As1 Sn1 Y2 [R-3m, #166] / r2SCAN+rVV10 / resistivity times mean free path along worst axis 79.6 ×10⁻¹⁶ Ω m²
Au1 N1 Ni3 [Pmmm, #47] / r²SCAN / unscreened plasma energy of free electrons 3.74 eV / least unscreened plasma energy over polarisations 3.33 eV / plasmonic quality −ε1/ε2 at 633 nm 0.30 / sunlight absorbed by an opaque piece 41 % / daylight through a 10 nm film 29 % / width of hyperbolic range 0.00 eV
C6H8N12Zn [P-1, #2] / r2SCAN+rVV10 / elastic constant (C44) 7.1 GPa / elastic constant (C55) 11.9 GPa / elastic constant (C66) 5.6 GPa / elastic constant (C14) 0.2 GPa / elastic constant (C15) 0.2 GPa / elastic constant (C16) -1.8 GPa
Bi2 Pt3 Sb1 [Cmcm, #63] / r²SCAN / interband ε2 (0.5 eV) 105 / interband ε2 (0.75 eV) 61 / interband ε2 (1 eV) 43 / interband ε2 (1.25 eV) 38 / interband ε2 (1.5 eV) 36 / interband ε2 (2 eV) 17
Ag1 Pd14 Se1 [Amm2, #38] / r²SCAN / resistivity times mean free path along worst axis 19.0 ×10⁻¹⁶ Ω m² / spin polarisation of current -18 %
Rh5 V1 [Cmmm, #65] / r²SCAN / mean Bader charge (V) 1.31 e / mean Bader charge (Rh) -0.26 e
Cs1 O6 Te1 U1 [Imma, #74] / r²SCAN / formation energy -2.31 eV/atom
HfCr6P4 [P-6m2] / r²SCAN / log moment slope with log volume 2.17 / hydrostatic bulk modulus 134 GPa